Calculated properties

crystal  symmetry  theory  remark  top zone-centre optical mode [1/cm]
yttrium orthoaluminate (YAlO₃)  R3̄c  DFT (PBE)  without LO-TO splitting  737
ordered AlAs₀.₅Sb₀.₅  P4̄m2  PET-OMat-S (machine-learned potential)  without LO-TO splitting  348